Computed values

Within r2SCAN meta-GGA, ScMgTl2 (P4/mmm) is found to have an average Bader volume of Sc of 13.6 Å³, an average Bader volume of Mg of 8.2 Å³ and an average Bader volume of Tl of 34.7 Å³. ZrTa8Nb2 (C2/m) was studied in r2SCAN meta-GGA, where its average Bader volume of Zr equals 15.6 Å³, its average Bader volume of Ta equals 19.2 Å³ and its average Bader volume of Nb equals 17.1 Å³.